Computed values

| Crystal | Space group | Case | Method | Remark | Result |
|---|---|---|---|---|---|
| ScIn3GaN5 | Imm2 | (100) surface, 5.2 Å film | GGA-PBEsol | doubtful | work function Φ 4.48 eV |
| Nb2Ru | P-3m1 | - | AM05 | - | mean density of states in a window of roughly ±0.2 eV centred on E_F 0.491 states/eV per atom |
| ZrTiSn | I4/mmm | (001) surface, 7.8 Å film | GGA-PBEsol | - | surface energy 1.51 J/m^2 |
| Ti3Pt2NiGe3 | Imm2 | - | GGA-PBEsol | - | enthalpy of formation -0.83 eV per atom |